Computed values

Ba2 In1 O6 Tc1 in #225
functional: HSE06 hybrid DFT
calculated Eg (direct): 1.50 eV

C16H14N4NiO6S4 in P-1
functional: HSE06 hybrid DFT
calculated Eg (direct): 2.80 eV
bandgap calculated with spin–orbit coupling (SOC): 2.61 eV

Au1 Cu1 O4 Rb2 in #38
functional: HSE06 hybrid DFT
calculated Eg (direct): 2.88 eV
bandgap calculated with spin–orbit coupling (SOC): 2.40 eV
calculated smallest direct gap including spin–orbit coupling (SOC): 2.77 eV

CaAg2IrF8 in P2/m
functional: HSE06 hybrid DFT
calculated Eg (direct): 0.64 eV

Am1 K3 O6 Sr2 in #12
functional: HSE06 hybrid DFT
calculated Eg (direct): 2.85 eV

As3 K1 Mg4 in #166
functional: HSE06 hybrid DFT
calculated Eg (direct): 1.57 eV
bandgap calculated with spin–orbit coupling (SOC): 1.49 eV

Ca1 Hg1 I4 in #10
functional: HSE06 hybrid DFT
calculated Eg (direct): 2.37 eV
bandgap calculated with spin–orbit coupling (SOC): 1.89 eV
calculated smallest direct gap including spin–orbit coupling (SOC): 2.15 eV

Na4 S1 Se3 in #156
functional: HSE06 hybrid DFT
calculated Eg (direct): 1.59 eV
bandgap calculated with spin–orbit coupling (SOC): 1.46 eV
calculated smallest direct gap including spin–orbit coupling (SOC): 1.46 eV

Cu2 K1 O4 Y1 in #123
functional: HSE06 hybrid DFT
calculated Eg (direct): 3.11 eV

Eu1 O3 Sc1 in #62
functional: HSE06 hybrid DFT
calculated Eg (direct): 3.11 eV

NH4NiPO4·H2O in #31
functional: HSE06 hybrid DFT
calculated Eg (direct): 5.66 eV

C44H26 in #2
functional: HSE06 hybrid DFT
calculated Eg (direct): 2.46 eV
bandgap calculated with spin–orbit coupling (SOC): 2.43 eV

CdAsP in I212121
functional: GW (G₀W₀@r²SCAN)
calculated Eg (direct): 1.77 eV
Z_VBM: 0.77
renormalisation factor Z at the conduction-band minimum: 0.79
bandgap calculated with spin–orbit coupling (SOC): 1.17 eV
calculated smallest direct gap including spin–orbit coupling (SOC): 1.77 eV

Ba3 Mo1 O9 Y2 in #71
functional: HSE06 hybrid DFT
calculated Eg (direct): 2.78 eV
bandgap calculated with spin–orbit coupling (SOC): 2.76 eV

C9H8INO2S in #2
functional: HSE06 hybrid DFT
calculated Eg (direct): 3.76 eV
bandgap calculated with spin–orbit coupling (SOC): 3.56 eV
calculated smallest direct gap including spin–orbit coupling (SOC): 3.68 eV

CoPdIrO6 in P-31c
functional: HSE06 hybrid DFT
calculated Eg (direct): 0.90 eV

ZnIn2TeSe3 in P1
functional: HSE06 hybrid DFT
calculated Eg (direct): 1.66 eV
bandgap calculated with spin–orbit coupling (SOC): 1.54 eV
calculated smallest direct gap including spin–orbit coupling (SOC): 1.54 eV

Al1 Br5 K2 in #107
functional: HSE06 hybrid DFT
calculated Eg (direct): 4.49 eV
bandgap calculated with spin–orbit coupling (SOC): 4.43 eV

O8 P2 Sr1 V1 Zn1 in #2
functional: HSE06 hybrid DFT
calculated Eg (direct): 3.35 eV

O4 P1 Sr1 Tl1 in #11
functional: r²SCAN+rVV10
calculated Eg (direct): 4.65 eV
bandgap calculated with spin–orbit coupling (SOC): 4.41 eV

Cs3Sc(AsO4)2 in P-3m1
functional: HSE06 hybrid DFT
calculated Eg (direct): 6.04 eV
bandgap calculated with spin–orbit coupling (SOC): 5.84 eV

Hg1 S2 Zn1 in #31
functional: HSE06 hybrid DFT
calculated Eg (direct): 1.49 eV
bandgap calculated with spin–orbit coupling (SOC): 1.49 eV
calculated smallest direct gap including spin–orbit coupling (SOC): 1.49 eV

Ac1 Cl1 Ge1 Mg1 in #166
functional: HSE06 hybrid DFT
calculated Eg (direct): 1.66 eV
bandgap calculated with spin–orbit coupling (SOC): 1.40 eV
calculated smallest direct gap including spin–orbit coupling (SOC): 1.67 eV

TlCmS2 in #166
functional: r²SCAN+rVV10
calculated Eg (direct): 1.89 eV